Simulation summary

Q: What does HSE03 give for PbZnSSe [P-6m2]?
A: The theoretical energy band gap is 0.0 eV.

Task: estimate the CHGNet 0.3.0 (machine-learned potential) result for ZrVN2 [P4/mmm].
Answer: V/N 11 A^3/atom